According to LAK on r2SCAN geometries, a Zn atom (bonded to 4 O; 3.11 Å from the defect) at interstitial H (charge -1; as H on metal; nearest metals Ga at 1.6 Å, Zn at 3.0 Å, In at 3.0 Å, Zn at 3.1 Å and Ga at 3.2 Å) in amorphous InGaZnO4 (cooled at 270 K/ps) (remark: such values missed their lab check; a learned potential made the glass; usually not the lowest form at this charge; includes a lasting rearrangement of the glass) has a quadrupole coupling C_Q of ⁶⁷Zn of 33.6 MHz.
According to HSE06 on r2SCAN geometries, a Zn atom (bonded to 3 O; to 4 O without the defect; 2.50 Å from the defect) at an O vacancy holding one H (charge +1; as H on metal; the missing O was bonded to 1 In and 3 Zn; nearest metals Zn at 1.8 Å, In at 2.1 Å, Zn at 2.3 Å, Zn at 2.5 Å and Zn at 3.6 Å) in amorphous In-Ga-Zn-O (In:Ga:Zn = 1:1:2) (remark: such values missed their lab check; a learned potential made the glass) has a quadrupole coupling C_Q of ⁶⁷Zn of 48.6 MHz.
At the LAK on r2SCAN geometries level, a Zn atom (bonded to 3 O; to 4 O without the defect; 3.33 Å from the defect) at an O vacancy holding one H (charge +1; as H on metal; the missing O was bonded to 4 Zn; nearest metals Zn at 2.1 Å, Zn at 2.3 Å, Zn at 2.4 Å, Zn at 2.6 Å and Zn at 3.3 Å) in amorphous In-Ga-Zn oxide (In:Ga:Zn = 1:1:4) (remark: such values missed their lab check; a learned potential made the glass; includes a lasting rearrangement of the glass) shows a quadrupole coupling C_Q of ⁶⁷Zn of 51.2 MHz.
According to HSE06 on r2SCAN geometries, a Zn atom (bonded to 4 O at 1.94 to 2.06 Å) in amorphous In-Zn mixed oxide with a molar In-to-Zn ratio of 1:3 (defect-free quenched configuration #2) (remark: such values missed their lab check; a learned potential made the glass) has a quadrupole coupling C_Q of ⁶⁷Zn of -17.6 MHz.